Computed values

RPBE ΔSCF on r²SCAN+rVV10 geometries run on pristine copper (111) substrate, C atom (bonded to 3 F and I) of intact adsorbed CF3I, θ = 1.14 nm⁻² (remark: not checked against measurements) finished: C 1s CLS (reference: C bonded to 3 F and I in CF3I gas, WF of the adsorbate-free surface added) = -4.59 eV